Simulation summary

Formula; Case; Functional; Remark; Result
unhydroxylated α-quartz SiO2(0001) terminated by siloxane bridges; one impact of a neutral 25 eV Ar atom, incident along the normal, on a line that passes 1.66 Å from O at the top and 1.59 Å from O 0.2 Å below the top, slab at 0 K, depths below the host's highest atom, negative above it; r2SCAN molecular dynamics; one trajectory, not a mean; "depth coordinate of the projectile at time 1.2 fs -2.87 Å; depth coordinate of the projectile at time 7.1 fs -2.22 Å; depth coordinate of the projectile at time 13.1 fs -1.57 Å; depth coordinate of the projectile at time 19.4 fs -0.93 Å; depth coordinate of the projectile at time 22.2 fs -0.67 Å; depth coordinate of the projectile at time 26.8 fs -0.30 Å"
β-Si3N4(0001) with 6.0 NH2 and 6.0 NH per nm² after 4.0 NH2 per nm² were exchanged for F; one impact of a neutral 50 eV Ar atom, incident along the normal, on a line that passes 1.43 Å from F 0.2 Å below the top and 1.64 Å from H 0.8 Å below the top, slab at 0 K, depths below the host's highest atom, negative above it; r2SCAN molecular dynamics; one trajectory, not a mean; "depth coordinate of the projectile at time 0.8 fs -2.70 Å; depth coordinate of the projectile at time 5 fs -2.05 Å; depth coordinate of the projectile at time 9.2 fs -1.40 Å; depth coordinate of the projectile at time 13.4 fs -0.76 Å; depth coordinate of the projectile at time 17.8 fs -0.15 Å; depth coordinate of the projectile at time 23.7 fs 0.49 Å"
Cl-covered Si(111) with one Cl adsorbed on each first-layer Si atom; one impact of a neutral 25 eV Ar atom, incident along the normal, aimed at a point 0.1 Å from the highest Si atom, on a line that passes 0.10 Å from Cl 2.1 Å above the top and 0.10 Å from Si at the top, slab at 0 K, depths below the host's highest atom, negative above it; r2SCAN molecular dynamics; one trajectory, not a mean; "depth coordinate of the projectile at time 1.2 fs -5.73 Å; depth coordinate of the projectile at time 7.1 fs -5.08 Å; depth coordinate of the projectile at time 13 fs -4.44 Å; depth coordinate of the projectile at time 19.3 fs -3.79 Å; depth coordinate of the projectile at time 24.1 fs -3.43 Å; depth coordinate of the projectile at time 39.1 fs -3.28 Å"
aminated monoclinic HfO2(001), with 3.8 bridging NH2 and 3.8 bridging OH per nm², after adding 3.8 HF per nm²; one impact of a neutral 50 eV Ar atom, incident along the normal, on a line that passes 0.12 Å from F 0.3 Å above the top and 1.94 Å from Hf 0.8 Å below the top, slab at 0 K, depths below the host's highest atom, negative above it; r2SCAN molecular dynamics; one trajectory, not a mean; "depth coordinate of the projectile at time 30 fs -0.59 Å; depth coordinate of the projectile at time 61.1 fs -0.16 Å; depth coordinate of the projectile at time 97.1 fs -1.43 Å; depth coordinate of the projectile at time 110.6 fs -2.04 Å; depth coordinate of the projectile at time 124.1 fs -2.66 Å; depth coordinate of the projectile at time 151.1 fs -3.89 Å"